Computed values

PET-OMat-S (machine-learned potential) predicts that wurtzite GaSb in P63mc has a mean atomic volume of 30.0 Å3/atom. r²SCAN+D3(BJ)-ATM predicts that S4 Sn1 W1 in P-6m2, #187 has a mean atomic volume of 20.3 Å3/atom.